Computed values

PbGeSi2O8 (space group C2)
functional: GGA-PBEsol
Pb-site bond length averaged over the 4 nearest neighbours: 2.061 Å

Pb3Si5 (space group Cm, #8)
functional: GGA-PBEsol
Pb-site bond length averaged over the 4 nearest neighbours: 2.995 Å

SnPbSi (space group Pm, #6)
functional: GGA-PBE
Pb-site bond length averaged over the 4 nearest neighbours: 2.877 Å

PbGeSiS6 (space group P2, #3)
functional: GGA-PBE
Pb-site bond length averaged over the 4 nearest neighbours: 2.576 Å

PbSi2 (space group Cm)
functional: GGA-PBE
Pb-site bond length averaged over the 4 nearest neighbours: 2.803 Å

PbGe5 (space group P2_1, #4)
functional: GGA-PBEsol
Pb-site bond length averaged over the 4 nearest neighbours: 2.818 Å

Pb5ZnS5Se (space group P2)
functional: GGA-PBEsol
Pb-site bond length averaged over the 4 nearest neighbours: 2.893 Å

Pb2Hg2Se3Te (space group Pm)
functional: GGA-PBEsol
Pb-site bond length averaged over the 4 nearest neighbours: 3.021 Å

Sn2GePb (space group Pm, #6)
functional: GGA-PBE
Pb-site bond length averaged over the 4 nearest neighbours: 2.910 Å

Pb4SiGe3 (space group Pm)
functional: GGA-PBE
Pb-site bond length averaged over the 4 nearest neighbours: 2.896 Å

Pb2GeSi5 (space group Cm, #8)
functional: GGA-PBEsol
Pb-site bond length averaged over the 4 nearest neighbours: 2.670 Å

Pb3Si4Ge7 (space group Cm, #8)
functional: GGA-PBEsol
Pb-site bond length averaged over the 4 nearest neighbours: 2.687 Å